transition-state theory on RPBE with r²SCAN+rVV10's prefactor run on one Ir atom adsorbed on the Cu(100) slab with an applied equibiaxial tensile strain of 1.5% (remark: not checked against measurements) finished: rate per path of hopping in the easiest direction (25 °C) = 2.2e-07 s⁻¹, rate per path of hopping in the easiest direction (100 °C) = 0.0015 s⁻¹, rate per path of hopping in the easiest direction (250 °C) = 37 s⁻¹, rate per path of hopping in the easiest direction (400 °C) = 10000 s⁻¹